Calculated properties

Task: estimate the r2SCAN ΔSCF on r2SCAN+rVV10 geometries result for a surface N atom (bonded to 2 H and Si, and to Ga of the adsorbate; donating 2 H bonds to N; 0.1 Å above the adsorbate-free surface's top heavy atom) beside intact adsorbed GaMe3 on β-Si3N4(10-10) with 4.5 NH2 and 4.5 NH per nm² (coverage 0.76 per nm²) (remark: its lab check passed, but had no case like this).
Answer: N 1s BE (vs. E_vac of the adsorbate-free surface, one-point calibration to experiment) 402.56 eV, N 1s core-level shift with respect to the substrate line 1.22 eV, N 1s XPS shift due to initial-state effects, measured from the substrate's own peak 0.70 eV and N 1s final-state shift vs. the substrate line 0.52 eV

Q: What does r2SCAN ΔSCF on r2SCAN+rVV10 geometries give for an N atom (in C12H30N4W; bonded to C and W) of reacted W(NtBu)2(NMe2)2 (turned into C12H31N4OW (with OH from the slab, on Hf and O)) on hydroxylated m-HfO2(-111) with terminal and bridging OH coverages of 2.3 and 2.3 nm⁻² (adsorbed at an areal density of 0.57/nm²) (remark: its lab check passed, but had no case like this; other products may be lower)?
A: The N 1s BE (vs. E_vac of the adsorbate-free surface, one-point calibration to experiment) is 402.47 eV.

Q: What does PBEsol ΔSCF on r2SCAN+rVV10 geometries give for an N atom (in a molecule with no bond to the surface; bonded to 3 C; one of 2 alike) of intact adsorbed 1,3-dimethylimidazol-2-ylidene on hydroxylated alpha-phase Al2O3 (0001) with 15.3 × 10¹⁴ bridging OH groups per cm² (adsorbed at an areal density of 0.73/nm²)?
A: The N 1s BE (vs. E_vac of the adsorbate-free surface, one-point calibration to experiment) is 405.67 eV.